DFT results

compound  space group  case  functional  ΔEf (q = +1, EF = E_VBM) at a hydrostatic volume change ΔV/V0 = -1.5% [meV]  ΔEf (q = +1, EF = E_VBM) at a hydrostatic volume change ΔV/V0 = +1.5% [meV]  ΔEf at -2% biaxial strain in the (001) plane, lowest-energy defect orientation, q = +1, EF = E_VBM [meV]  ΔEf at +2% biaxial strain in the (001) plane, lowest-energy defect orientation, q = +1, EF = E_VBM [meV]  strain-induced shift in formation energy for the lowest-energy defect orientation, uniaxial stress along [110], -1% strain, q = +1, EF = E_VBM [meV]  strain-induced shift in formation energy for the lowest-energy defect orientation, uniaxial stress along [110], +1% strain, q = +1, EF = E_VBM [meV]
diamond cubic Si  Fd-3m  As on Si's site next to interstitial C, in its lowest form at each charge  hybrid DFT (HSE06)  92  -90  -128  -242  -28  -60